DFT results

When a neutral Na vacancy (site 5 of 5) in Na4NiTeO6 (space group P-1) (48-atom cell) is calculated with SCAN+rVV10, the total spin moment per cell is 7 μB and the max. atomic spin moment ms is 1.661 μB.
When a neutral Sr vacancy (site 1 of 2) in Sr8AuP5 (space group I-4) (28-atom cell) is calculated with r2SCAN, the total spin moment per cell is 2 μB.
We ran LDA+U on Nb substituting for Si in tetragonal SiS2 (space group I-42d) (1 in 8) and found that its total spin moment per cell is 1 μB and its max. atomic spin moment ms is 0.491 μB.
We ran r²SCAN+D3(BJ) on a neutral vacancy on the N sublattice (V_N) (site 4 of 6) in AlGa2N3 (space group Pm) (48 atoms per supercell) and found that its total spin moment per cell is 1 μB and its max. atomic spin moment ms is 0.099 μB.
When Fe substituting for Sc in YScO3 (space group Pnma) (12.5% Fe) is calculated with r2SCAN (remark: doubtful: two programs disagree under PBEsol), the total spin moment per cell is 5 μB and the max. atomic spin moment ms is 4.056 μB.
We ran r²SCAN+rVV10 on a neutral vacancy on the Br sublattice (V_Br) (6-fold site) in Tl2Na3Br5 (space group C2/m) (30 atoms per supercell) and found that its total spin moment per cell is 1 μB and its max. atomic spin moment ms is 0.129 μB.
We ran TM on a neutral Se antisite on the vanadium site (Se_V) in VMoSe4 (space group Pmma) (24 atoms per supercell) (remark: doubtful) and found that its total spin moment per cell is 1.919 μB.
When Sc at the Ca position (Sc_Ca) in scheelite-type calcium molybdate (1 of 8 replaced) is calculated with r²SCAN+rVV10, the total spin moment per cell is 1 μB and the max. atomic spin moment ms is 0.228 μB.
When a neutral Cd vacancy (site 1 of 4) in Cd4SeTe3 (space group Pc) (32-atom cell) is calculated with LDA (remark: doubtful), the total spin moment per cell is 0.003 μB.
We ran PBEsol on Zn at the Bi position (Zn_Bi) in R-phase bismuth ferrite (1 of 6 replaced) (remark: doubtful: the cell isn't fully relaxed) and found that its total spin moment per cell is 1 μB and its max. atomic spin moment ms is 3.551 μB.
When a neutral vacancy on the Sb sublattice (V_Sb) in double perovskite NaCs2SbCl6 (space group Fm-3m) (40 atoms per supercell) is calculated with MVS, the total spin moment per cell is 1.01 μB and the max. atomic spin moment ms is 0.250 μB.
We ran PBEsol on As substituting for S (site 2 of 2) in a sheet of ZrS2I2 (1 in 12) and found that its total spin moment per cell is 1 μB and its max. atomic spin moment ms is 0.169 μB.